## La₂PbI₂ (space group R3̄m, rhombohedral), biaxially strained by -0.5% in the (001) plane
vdW-DF3-opt1 results
computed band gap: 0.2 eV

## MnCuSn (space group Pnma, orthorhombic)
r2SCAN results
net magnetic moment: 1.3 μB per atom

## MoAg (space group R3̄m, rhombohedral)
PET-OMat-S (machine-learned potential) results
volume: 17 Å³ per atom

## HfGe₂ (hafnium digermanide) (space group P6/mmm, hexagonal)
r2SCAN results
formation energy: 0.1 eV per atom